Calculated properties

According to r²SCAN+rVV10, a freestanding Hf0.5Zr0.5O2 membrane with (100) faces and 6 cation layers, derived from the centrosymmetric Pbcn polymorph (indexed on a 4.9 × 5.7 × 5.2 Å cell, Hf and Zr in alternate planes, at +1.5% biaxial strain, bare) (remark: not checked against measurements) has a bulk stress σxx at the same strain (x along the 5.29 Å in-plane cell edge, tension positive) of 2.75 GPa, an in-plane stress σ orthogonal to the 5.29 Å cell vector (bulk reference at the same strain, + tensile, − compressive) of 1.76 GPa, an abs(σxy) of the bulk at equal strain (x ∥ 5.29 Å cell edge, xy = film plane) of 0.00 GPa, an in-plane surface stress τ in the direction of the 5.29 Å cell vector (positive in tension) of -4.10 N/m, a diagonal component of the surface stress tensor perpendicular to the 5.29 Å lattice vector (tension taken as positive) of -1.15 N/m and a shear surface stress along the 5.29 Å cell edge (absolute value) of 0.10 N/m.